When N on O's site near the interface of SiO2 on the polar faces of 4H-SiC (0.9 Å into the amorphous SiO2 from interface 1, the Si face, (0001), of 4H-SiC against SiO2, at a site bonded to 2 Si) is calculated with hybrid DFT (HSE06) (remark: one site in one model; one charge is only metastable; its rebonding leaves an atom further out short of a bond; not converged with the cell's size; this method missed its lab check), the vertical (+2 → +1) level relative to the valence band maximum of 4H-SiC is 0.41 eV, the reorganisation energy released in charge state +1 after vertical charge transition from +2 is 0.72 eV and the total mass-weighted displacement, +2/+1 is 1.4 amu^½ Å.